Calculated properties

Calculations on Te_As (site 1 of 2) in GaIn6P5As2 [Cm] (1 in every 6 substituted) with DFT (LDA) (remark: doubtful: it includes the strain energy of another functional's geometry) yield a ΔE_sub of 0.8 eV.
Calculations on FeCo6Ga3 [P21/m] with SevenNet-l3i5 (machine-learned potential) yield a lowest zone-centre optic mode frequency (negative when imaginary) of 64.82 1/cm.
Calculations on Ni2IrGe2Si [P4mm] with vdW-DF-cx yield a D(E) averaged from about 0.4 eV below to about 0.4 eV above EF of 0.561 states/eV per atom.
With r2SCAN+rVV10, we obtain for the (100) surface of CsPb2Cl5 [Immm] (4.3 Å film) an ionization energy of 6.5 eV.
With N12, we obtain for NiRu2IrLa2 [C2/m] a calculated E_gap of 0.0 eV.
With HSE12s, we obtain for a thin film exposing the (10-10) face of Ir5Cr (thickness ≈ 12 Å, indexed as {11-20} in the underlying hexagonal cell, Rh substituted for the outermost Ir) a D(E) averaged from about 0.2 eV below to about 0.2 eV above EF of 0.596 states/eV per atom.
Calculations on the (001) surface of VW2Si6 [C222] (6.4 Å film) with DFT-HSE06 yield a work function φ of 4.3 eV.
Calculations on a sheet of Mo2Se3Te [C2/m] (2 layers) with r2SCAN+D3(BJ) yield an effective mass of electrons of 0.65 m₀.
Calculations on InRu4ScHf2 [P2/m] with DFT-PBEsol yield a B0 of 193 GPa.
With SCAN+rVV10, we obtain for a neutral Ce vacancy in CePd2Ge2 [I4/mmm] (25-atom cell, from the pure elements) (remark: doubtful: it includes the strain energy of another functional's geometry) a ΔEf of 4.5 eV.
Calculations on AuPd2Si4 [R-3m] with DFT-HSE06 yield a calculated E_gap of 0.0 eV.
With DFT-HSE06, we obtain for a (100)-oriented Cd2SeTe surface [P4/nmm] (4.2 Å thick film) (remark: doubtful: this k-mesh is coarse for a metal) an electron affinity (EA) of 3.8 eV.
Calculations on W_Ag in delafossite InAgO2 (1 in every 7 substituted) with r2SCAN+rVV10 (remark: doubtful: the moment doesn't fit the electron count, so bands are partly filled on this k-mesh) yield a total spin moment per cell of 1.518 μB and a max. atomic spin moment ms of 0.624 μB.
With rMGGAC, we obtain for Nb2MoWSe8 [Pm] a calculated E_gap of 0.0 eV.
Calculations on V_Se⁰ (next to 2 Cu and 1 Se) in CuCsSe4 [P212121] (48-atom host supercell) with DFT-r2SCAN yield a mean outward displacement of first-shell atoms from the defect site of -0.001 Å and a largest displacement of a host atom of 1.012 Å.
With DFT-r2SCAN, we obtain for C_N⁰ in Nb2Zr2CN [P4mm] (24-atom host supercell) a D(E) averaged from about 0.4 eV below to about 0.4 eV above EF of 0.637 states/eV per atom.